| Formula | Symmetry | Case | Theory | Remark | Result |
|---|---|---|---|---|---|
| In-Ga-O in the amorphous phase (In:Ga at. ratio 1:5) | - | O atom (bonded to 4 Ga; 2.63 Å from the defect) at interstitial H (charge +1; as a hydroxyl; nearest metals Ga at 2.4 Å, Ga at 2.5 Å, In at 2.7 Å, Ga at 2.8 Å and Ga at 3.0 Å) | r²SCAN | not checked against measurements; a learned potential made the glass; without the cell's charged background, about 0.2 eV higher per unit of positive charge; with the core hole its sign may differ | initial-state O 1s binding energy relative to the average for oxygen in the defect-free film -0.09 eV; O 1s BE shift (initial state only, same atom, defective minus pristine) 0.18 eV |
| clean (110) facet of W | - | reaction Si2Cl6 → Si(SiCl3)Cl2* + Cl* at a full inhibitor layer of (dimethylamino)trimethylsilane (bound by SiMe3(NMe2) → SiC5H14N* + ½ H2; 2.0 per nm²), 1.48 nm² supercell, gas pressure 10 Pa | transition-state theory on optB88-vdW//r2SCAN+rVV10 | not checked against measurements; from a constrained structure, not a true saddle; the inhibitors move aside, over an unknown barrier; the top may be a constrained point on the way into the layer; with estimated vibrations | Arrhenius parameter Ea for the rate constant from the adsorbed state at 400 °C 1.05 eV; log10 k_fwd (k_fwd in s⁻¹, adsorbed reactant) at 400 °C 4.4; log10 of the reactive sticking coefficient at 400 °C -8.5 |
| amorphous mixed oxide of indium, gallium and zinc in the atomic proportions 5:1:3 | - | O atom (bonded to 2 In and 2 Zn; 3.88 Å from the defect) at interstitial H (charge -1; as a hydroxyl; nearest metals Zn at 2.4 Å, Zn at 2.4 Å, In at 2.7 Å, In at 2.7 Å and Ga at 2.7 Å) | r²SCAN | such values missed their lab check; a learned potential made the glass; it may ionize in a larger cell; metals trap two of the electrons, and in HSE06 such forms are almost never as stable as charge +1 | ¹⁷O quadrupole coupling C_Q (eQV_zz/h) -2.21 MHz; EFG asymmetry parameter η 0.62 |
| borophosphosilicate glass with three B and two P to 14 Si (modelled as Si28B6P4O75) | - | one Xe atom, at one cell's bottleneck, in a ring of 7 Si, 1 B, 3 P and 11 O atoms, centred 2.22 Å from the nearest atom of the undisturbed glass, closest contact Xe to O 2.84 Å | r2SCAN+rVV10 | the glass is a bond-switching model | hopping distance for the barrier crossing 3.8 Å; maximum net host-atom displacement Δr_max for the jump 0.9 Å; Em of that single hop from its higher-energy site (coarser settings) 0.49 eV; ΔE‡ for that one hop from the deeper to the shallower site (coarser settings) 1.06 eV |
| Al(CH3)3* → Al(CH3)2* + CH3* on Ru(0001) with 5.9 CH3/nm² preadsorbed | - | periodic surface cell of 1.02 square nanometres | RPBE//rev-vdW-DF2 | the layer rearranges into a higher form than its reference, and a lower one may exist; the reactant is unbound in this method, so this means little | energy barrier for the surface reaction from the adsorbed initial state 0.35 eV |
| hydroxylated monoclinic-phase HfO2 (-111), OH site density 2.3 per nm² terminal plus 2.3 per nm² bridging | - | reaction O-Hf(NEtMe)3* + O3 → O-Hf(NEtMe)2(NMeCHMe-OOOH)* (oxidant's insertion; following O-H* + Hf(NEtMe)4 → O-Hf(NEtMe)3* + HNEtMe; the grafted Hf is bonded to two O of the surface), 1.31 nm² simulation cell | r2SCAN+rVV10 | - | zero-point correction to the activation barrier (from an intermediate) -0.01 eV; ZPE contribution to the saddle-point energy relative to the separated reactants -0.02 eV; zero-point correction to ΔE_rxn, from the separated reactants to the product 0.12 eV |
| methylated amorphous SiO2 (a model of SiOCH), with 2.8 Si-CH3 and 1.4 OH per nm² | - | bis(cyclopentadienyl)dihydridomolybdenum adsorbed, 1.45 nm² cell, gas at 10 Pa | transition-state theory on HSE06-D3(BJ)//r2SCAN+rVV10 | not checked against measurements; one patch of a glass that a learned potential made; the slab may have a lower form | log10 of the equilibrium fractional coverage of the molecular (non-dissociated) precursor state at 250 °C, ignoring its reactions -4.4 |
| Si(100)-(2×1) with 0.5 ML OH and 0.5 ML H (one of each on every dimer, OH all on one side of the row) | - | band of the Si-O stretch of OH bonded to Si (one mode per cell) at the reacting site after the step O-H* + Hf(NEtMe)4 → O-Hf(NEtMe)3* + HNEtMe, slab model with a cell area of 1.2 nm² | rev-vdW-DF2 | the product may have lower forms | harmonic wavenumber 819 cm-1 |
| gaseous ZnMe2 | - | name: dimethylzinc | B2GP-PLYP-D3(BJ)//ωB97X-D3(BJ) | - | ionisation energy (vertical) 9.39 eV |
| α-Al2O3 | R-3c, No. 167 | As at the O position, charge 0, spin 1/2, about C2 symmetry, nucleus: O with 4 Al at 1.85 to 1.95 Å, 2.96 Å from the atom with the most spin, mean of 2 alike | HSE | - | atomic p spin population ρp (PAW sphere) 0.010 electrons |
| gas-phase dissociative electron attachment e⁻ + isoprene → CH3CCH2 + C2H3⁻ | - | parent molecule: 2-methyl-1,3-butadiene | r2SCAN-D4//ωB97X-D3(BJ) | not checked against measurements | minimum energy thermochemically required for the reaction at 0 K 3.98 eV |
| clean TiC(100) | - | reaction MoCl5 → MoCl4* + Cl*, 1.21 nm² periodic slab model | r2SCAN+rVV10 | - | Bader atomic charge of the Mo atom taking part in the reaction, at the transition state 1.80 e; Bader atomic charge of the Cl atom taking part in the reaction, at the transition state -0.63 e |